Computed values

A neutral interstitial H atom (H_i) in 1T-palladium ditelluride (Pd-rich case, periodic cell with 27 atoms) was studied in DFT-PBE (remark: doubtful: it includes the strain energy of another functional's geometry), where its defect formation energy equals 1.10 eV.